Calculated properties

amorphous HfO2 with 6.7 OH/nm², reaction O-H* + HfI4 → O-HfI3* + HI at a full inhibitor layer of bis(dimethylamino)dimethylsilane (bound by SiMe2(NMe2)2 + H* → SiC4H12N* + C2H7N; 1.7 per nm²), 1.19 nm² cell, gas at 10 Pa by transition-state theory on optB88-vdW//r²SCAN+rVV10 (remark: not checked against measurements; an unconfirmed saddle; includes a rearrangement of the surface; one patch of a glass that a learned potential made; other bonds change too; with estimated vibrations) -> log10 of the net rate per site in s⁻¹, ignoring competing reactions (150 °C) 4.0, log10 of the net rate per site in s⁻¹, ignoring competing reactions (250 °C) 3.9, log10 of the net rate per site in s⁻¹, ignoring competing reactions (350 °C) 3.9
Si in place of Sc at the Σ11 (113)[1-10] symmetric tilt boundary of an L1_2 Al3Sc bicrystal, most stable site, one solute atom per 1.11 nm² by r²SCAN -> shortest Si-Al distance from the solute 2.46 Å, shortest Si-Sc distance from the solute 2.73 Å, Bader charge of the Si solute -2.16 e, Voronoi volume of the Si solute 16.9 Å³
CH3C(C)CCH adsorbed on Ru(0001) by rev-vdW-DF2 -> net Bader charge on the adsorbate -0.92 e, work function change on adsorption (one adsorbate per 1.02 nm²) -0.62 eV, highest harmonic wavenumber of the adsorbate 3043 cm-1
reaction cyclo[CCCHCHCH]* → CHCHCCCH* on Co/Si-terminated CoSi(100) precovered with 16.2 Si per nm², 1.17 nm² cell by rev-vdW-DF2 (remark: this method missed its lab check on clean surfaces' barriers; the surface itself rearranges; the layer rearranges into a lower form than its reference; the barrier may be far too high, as the path may not begin at the reactant's lowest pose; the layer is metastable) -> activation barrier from the adsorbed reactant 2.86 eV
loss of F⁻ from gaseous ZnF⁻ leaving a neutral Zn atom by ωB97M-V//ωB97X-D3(BJ) (remark: not checked against measurements) -> dissociation energy at 0 K 1.52 eV
tungsten carbide W2C (P-31m), interstitial silicon atom by PBEsol on r²SCAN geometries (remark: not checked against measurements) -> solution energy (against bulk Si) 3.87 eV
aluminum nitride AlN, substitutional palladium impurity at the aluminum site, neutral, 3 unpaired electrons, 1e20 defects/cm³, averaged over directions by r²SCAN + T-matrix and Boltzmann transport (remark: this method missed its lab check; leaves out scattering by the defect's spin or reorientation) -> reduction of the lattice thermal conductivity at 300 K 61 %, added thermal resistivity at 300 K 4.6 m K/kW
(0001) surface of β-Si3N4 covered with NH2 (6.0 nm⁻²) and NH (6.0 nm⁻²), reaction N-H* + SiH2I2 → N-SiHI2* + H2 (first ligand exchange), 1.50 nm² cell by HSE06-D3(BJ)//r²SCAN+rVV10 with a ωB97M-V cluster correction (remark: r2SCAN+rVV10 missed its lab check on barriers) -> activation barrier (from the adsorbed state) 1.65 eV, transition-state energy (relative to the separated reactants) 0.84 eV, reverse barrier (from the adsorbed products) 2.13 eV, overall barrier (largest rise from any state to a later one, desorption included) 1.65 eV
Ta(HCl)(NH)Cl* on the N-terminated ε-TaN(10-11) surface by RPBE//rev-vdW-DF2 (remark: the same calculation in rev-vdW-DF2 missed its lab check; some starts fell apart, so it may be short-lived) -> formation energy (against Ta(s), HCl(g), NH3(g) and H2(g)) -2.58 eV
atomic F adsorbed on bare Si(111), with adatoms and rest atoms (2×2), coverage 0.65 per nm² by r²SCAN+rVV10 (remark: the gap nearly closes, so it's sensitive to the cell and method) -> shortest bond from adsorbate F to surface Si 1.62 Å
a stack of HfO2 on Ga-terminated GaAs(001), interface 1, the upper cation-terminated (001) face of GaAs against HfO2 by HSE (remark: one small model of the interface; this method missed its lab check) -> valence band offset (VBM of GaAs less that of amorphous HfO2) 2.18 eV, conduction band offset (CBM of amorphous HfO2 less that of GaAs) 2.12 eV
TS1 structure on the aqueous-phase pathway for Si–Ge scission of SiH(SiH3)2-GeH3 (a molecular model of SiGe) by the HF2⁻ anion, 3 further explicit waters, etchant at 1 mol/L, associative path; at this point: Si-F forms by B3LYP-D4/C-PCM -> Si-Ge distance (bond to the leaving group) 2.506 Å, magnitude of the imaginary frequency 38 cm-1, Si-F distance (forming bond) 2.040 Å, angle between the forming bond and the bond to the leaving group 176 degrees
single Ru adatom on the Mo(110) surface whose outermost layer is one-quarter Co by RPBE (remark: not checked against measurements; the added element's arrangement is assumed) -> hopping diffusion barrier in the easiest direction 0.681 eV, barrier for exchange with a surface atom 1.070 eV
magnesium oxide MgO, substitutional nickel impurity at the magnesium site, charge +2, no free-carrier scattering, 1e20 defects/cm³ by r²SCAN + T-matrix and Boltzmann transport (remark: this method missed its lab check on dopants that give free carriers) -> mean phonon-defect scattering rate from the mass change alone (2 THz) 0.21 ns⁻¹, mean phonon-defect scattering rate from the mass change alone (3 THz) 1.5 ns⁻¹, mean phonon-defect scattering rate from the mass change alone (4 THz) 7.8 ns⁻¹, mean phonon-defect scattering rate from the mass change alone (6 THz) 150 ns⁻¹, mean phonon-defect scattering rate from the mass change alone (8 THz) 41 ns⁻¹, mean phonon-defect scattering rate from the mass change alone (12 THz) 18 ns⁻¹
the gas-phase reaction In(Me-amd) + H2O → In(OH) + HMe-amd, Me-amd: N,N'-dimethylacetamidinato by transition-state theory on PBE0-D3(BJ) (remark: not checked against measurements; the saddle lies below the separated products; the reactants first form a complex; the barrier from the reactants' complex may be much higher) -> log10 of the rate per molecule in s⁻¹ under 100 Pa of the co-reactant (200 °C) 4.7, log10 of the rate per molecule in s⁻¹ under 100 Pa of the co-reactant (300 °C) 4.3, log10 of the rate per molecule in s⁻¹ under 100 Pa of the co-reactant (400 °C) 3.9
pristine C54 TiSi2(001), C atom (in C6H7; bonded to 3 H and C) of reacted Pt(MeCp)Me3 (split into C3H9Pt (on Si and Ti) and C6H7 (on Ti)), coverage 0.64 per nm² by r²SCAN on r²SCAN+rVV10 geometries (remark: the thin slab distorts; the surface is metastable, as it has a lower form; other products may be lower) -> Bader charge of C (ground state) 0.00 e, Bader charge of C (with the core hole, counting its charge) -1.13 e, adsorbate's gain of Bader electrons with the core hole (which overstates the charge transfer) 0.50
F⁻ formation from gaseous GeF4 by electron-induced ion-pair dissociation, leaving GeF3⁺ by r²SCAN-D4//ωB97X-D3(BJ) (remark: not checked against measurements) -> thermochemical threshold energy at 0 K 12.08 eV
gas-phase dissociative electron attachment e⁻ + V(O)Me → VO + CH3⁻ by ωB97M-V//ωB97X-D3(BJ) (remark: not checked against measurements) -> thermochemical threshold energy at 0 K 2.35 eV
aqueous conversion of [Ge(C2O4)2(H2O)2] (octahedral, singlet, ligand bound by 4 carboxyl O) to [Ge(C2HO4)(C2O4)(OH)(H2O)2] (octahedral, singlet, ligand bound by 3 carboxyl O, protonated at carboxyl O), balanced by liquid water; ligand, in any protonation state: oxalate by LC-ωPBE-D3(BJ)/SMD//B3LYP-D4 with no outer waters (remark: not checked against measurements) -> standard Gibbs energy change at 25 °C 26.2 kJ/mol
bare (010) surface of NiSi (space group Pnma, b < a and b < c), surface Ni atom (bonded to 6 Si, and to Si of the adsorbate; 1.3 Å below the adsorbate-free surface's top heavy atom) beside reacted SiH2 (split into SiH (on Ni and Si) and H (on Ni)), coverage 0.89 per nm² by r²SCAN ΔSCF on r²SCAN+rVV10 geometries (remark: its lab check passed, but had no case like this; the thin slab distorts; the surface is metastable, as it has a lower form; other products may be lower) -> core-level Ni 2p3/2 binding-energy shift (relative to the substrate's own line) -0.33 eV, initial-state part of the Ni 2p3/2 shift (relative to the substrate's own line) -0.24 eV, final-state (screening) part of the Ni 2p3/2 shift (relative to the substrate's own line) -0.09 eV
one added water molecule (whole or as two hydroxyls) in amorphous In-Ga-Zn oxide (In:Ga:Zn = 4:1:1), at a site beside a void where it rests at charge 0 as two hydroxyls, with O bonded to Ga at 1.86 Å, In at 2.19 Å, and O bonded to Zn at 2.10 Å, In at 2.25 Å, In at 2.27 Å, Fermi level at the conduction band minimum, against water vapour by HSE06 (relaxed in HSE06) (remark: a learned potential made the glass; not checked against measurements, and a related check on crystals missed; without dispersion; one site in one model) -> formation energy (charge 0) -0.73 eV
aqueous-phase Si–O bond scission in the SiO2 model cluster Si(OH)2F-OSi(OH)3 by H2O with the assistance of H2PO4⁻, 3 further explicit waters, etchant at 1 mol/L, associative path by ωB97M-V/SMD//B3LYP-D4 (remark: this method missed its lab check; in ωB97M-V/SMD it lies below a neighboring minimum, so is no barrier from that side) -> Gibbs energy of the second transition state relative to the separated reactants (2 H transfers, 25 °C) 20.8 kJ/mol, Gibbs energy of the fourth transition state relative to the separated reactants (Si-O breaks, 25 °C) 36.1 kJ/mol
reaction W(Cp)* + O* → W(cyclo[CCHCHCHCH])* + OH* on W(110) by optB88-vdW//rev-vdW-DF2 (remark: this method puts whole depositions too far uphill) -> reaction energy (each species adsorbed separately) 1.09 eV
the gas-phase dissociation SiCl3(NiPr2) → SiCl3 + NiPr2 by PBE0-D3(BJ)//ωB97X-D3(BJ) (remark: not checked against measurements) -> bond dissociation energy at 0 K 3.90 eV